crystal & space group & method & mean Mg-site bond distance (CN = 10) [Å] \\
\hline
monoclinic Al$_2$As$_4$Ba$_2$Mg & C2/m & r2SCAN & 3.120 \\